Simulation summary

r2SCAN predicts that RuAl (Pm-3m) (in compression along [111], other stresses relaxed) (remark: not checked against measurements; approximate; only a few wavevectors were tested) has an ideal strength (true stress, limited by phonon instability) of 64.4 GPa and a nominal compressive strain at the onset of instability of 11.2 %.
r2SCAN gives MgO (Fm-3m) (in tension along [111], other stresses relaxed) (remark: not checked against measurements; approximate; only a few wavevectors were tested) an ideal strength (true stress, limited by elastic instability) of 52.2 GPa and a nominal tensile strain at the onset of instability of 16.7 %.
r2SCAN predicts that CoSi2 (Fm-3m) (fluorite-type structure, in biaxial tension in (100), equal strains in the plane, free along its normal) (remark: not checked against measurements; approximate; only a few wavevectors were tested) has an ideal strength (true stress, limited by phonon instability) of 26.3 GPa and a biaxial ε_eng at instability onset of 13.3 %.
r2SCAN predicts that AlN (P63mc) (wurtzite structure, in compression along [2-1-10], other stresses relaxed) (remark: not checked against measurements; approximate; only a few wavevectors were tested) has an ideal strength (true stress, limited by elastic instability) of 72.8 GPa and a nominal compressive strain at the onset of instability of 14.0 %.
r2SCAN predicts that WSi2 (I4/mmm) (C11b structure, in tension along [110], other stresses relaxed) (remark: not checked against measurements; approximate; only a few wavevectors were tested) has an ideal strength (true stress, limited by phonon instability) of 34.5 GPa and a nominal tensile strain at the onset of instability of 11.0 %.
r2SCAN gives TiN (Fm-3m) (under a constant hydrostatic pressure of 8 GPa, in tension along [100], other stresses relaxed, stress and strain counted from the hydrostatic state) (remark: not checked against measurements; approximate; only a few wavevectors were tested) an ideal strength (true stress, limited by phonon instability) of 34.4 GPa and a nominal tensile strain at the onset of instability of 8.7 %.
r2SCAN gives TiSi2 (Fddd) (C54 structure, axes b < a < c, in shear on (011) along [01-1], other stresses relaxed) (remark: not checked against measurements; approximate; only a few wavevectors were tested) an ideal strength (true stress, limited by phonon instability) of 20.8 GPa and an engineering shear strain at which the crystal first becomes unstable of 19.0 %.
r2SCAN predicts that Ir (Fm-3m) (in tension along [221], other stresses relaxed) (remark: not checked against measurements; approximate; only a few wavevectors were tested) has an ideal strength (true stress, limited by phonon instability) of 31.6 GPa and a nominal tensile strain at the onset of instability of 7.2 %.